Calculations on titanium aluminide(010) in Pmma (17.4 Å film) with hybrid DFT (HSE06) yield a N(E) within ~0.2 eV of EF of 0.573 states/eV per atom. Calculations on Y2ZrRh3(10-10) in P-3m1 (16.3 Å film) with MS-B86bl yield a N(E) within ~0.2 eV of EF of 0.523 states/eV per atom. With rVV10, we obtain for a freestanding sheet of HfTiSSe3 in Pm (1 layer) a N(E) within ~0.2 eV of EF of 0.165 states/eV per atom. With r²SCAN+rVV10, we obtain for Ta3Ni2(110) in I4/mmm (8.9 Å film) a N(E) within ~0.2 eV of EF of 1.024 states/eV per atom. With DFT (PBEsol), we obtain for the (001) surface of HfNbAg in P4/nmm (9.6 Å film) a N(E) within ~0.2 eV of EF of 1.385 states/eV per atom. With r²SCAN+rVV10, we obtain for BaNiCu2(11-20) in R-3m (8.3 Å film) a N(E) within ~0.2 eV of EF of 0.566 states/eV per atom. Calculations on the (100) surface of Rh3Pt7 in C2/m (13.7 Å film) with hybrid DFT (HSE06) yield a N(E) within ~0.2 eV of EF of 0.967 states/eV per atom. With DFT (r2SCAN), we obtain for Sc4Au3Ge(10-10) in R-3m (6.8 Å film) a N(E) within ~0.2 eV of EF of 0.674 states/eV per atom. With optB88-vdW, we obtain for Ir2AuSi2(101) in I4/mmm (6.9 Å film) a N(E) within ~0.2 eV of EF of 0.399 states/eV per atom. With r²SCAN+rVV10, we obtain for Ti3FeRh2(110) in P4/mmm (4.1 Å film) (remark: doubtful) a N(E) within ~0.2 eV of EF of 0.744 states/eV per atom. With hybrid DFT (HSE06), we obtain for a (10-10) surface slab of Zr3C2N (about 8 Å thick ({211} on the underlying cubic axes), with O for the outermost C) a N(E) within ~0.2 eV of EF of 0.351 states/eV per atom. Calculations on NbAu2Zn3 in P4/mmm with r²SCAN+SOC yield a N(E) within ~0.2 eV of EF of 0.403 states/eV per atom. Calculations on YPdBC in P4/nmm with hybrid DFT (HSE06) yield a N(E) within ~0.2 eV of EF of 0.165 states/eV per atom. With hybrid DFT (HSE06), we obtain for Zr4RhGa(100) in I422 (9.9 Å film) a N(E) within ~0.2 eV of EF of 0.673 states/eV per atom. With HSE12s, we obtain for the (10-10) surface of CePd2In in P63/mmc (8.0 Å film) a N(E) within ~0.2 eV of EF of 0.574 states/eV per atom, a spin polarization near the Fermi level of -0.80 % and a maximum local spin moment of 1.012 μB. Calculations on La6In2Al in P-62m with mBEEF yield a N(E) within ~0.2 eV of EF of 1.234 states/eV per atom.